## tetragonal AgPtSc(100) slab [P4/nmm], film thickness 8.7 Å
rev-vdW-DF2 results
remark: doubtful
average DOS within approximately ±0.2 eV of the Fermi level: 0.541 states/eV per atom

## monoclinic Ti2CoSe4(001) slab [C2/m], film thickness 10.7 Å
SevenNet-0 (machine-learned potential) results
E_surf: 0.9 J/m²

## Ti2CoGa [P4/mmm], Pd substituting for Co, 1 in 8
DFT (PBEsol) results
ΔE_sub: -0.2 eV

## Sc2SnN [R-3m], (11-20) surface, 9.8 Å film
TASK results
E_vac − EF: 2.3 eV

## La2SnI2 [P-3m1], sheet, 3 layers
HSE06+D3 results
calculated bandgap: 0.5 eV

## orthorhombic NbS2 (niobium disulfide) [Cmcm]
PBEsol+DMFT results
largest long-lived d-shell local moment in the paramagnetic state: 0.243 μ_B
instantaneous d-shell moment (maximum over sites): 1.690 μ_B
m*/m_band: 1.169

## orthorhombic AlNi5(001) slab [Pmmn], film thickness 9.9 Å
HSEsol results
remark: doubtful
E_vac − EF: 4.1 eV

## ScCu3Ga2 [P63/mmc]
DFT (r2SCAN) results
unit-cell edge length a: 4.134 angstrom
lattice constant c: 11.69 angstrom
calculated density: 7.201 g/cc
mean nearest-neighbour distance: 2.525 angstrom
shortest interatomic distance: 2.457 angstrom

## Zn2TeSe [P4mm]
r2SCAN+rVV10 results
calculated density: 5.644 g/cc
mean nearest-neighbour distance: 2.565 angstrom
average distance between Te and its 4 nearest neighbours: 2.671 angstrom
average distance between Se and its 4 nearest neighbours: 2.530 angstrom

## tetragonal ZnRh2Ta [I4/mmm], substitutional Cu impurity at the Rh site, substitution level 1/16
BEEF-vdW results
average DOS within approximately ±0.4 eV of the Fermi level: 0.417 states/eV per atom

## triclinic CuMg2As2O8 [P-1], neutral interstitial He atom, pure-element reservoirs, 26-atom supercell
DFT (PBEsol) results
formation energy E_f: 0.7 eV

## Ba2CdTeO6 [Fm-3m], (110) surface, 11.8 Å film
hybrid DFT (HSE06) results
mean nearest-neighbour distance: 2.117 angstrom
film thickness (nucleus to nucleus): 11.20 angstrom
shortest interatomic distance: 1.852 angstrom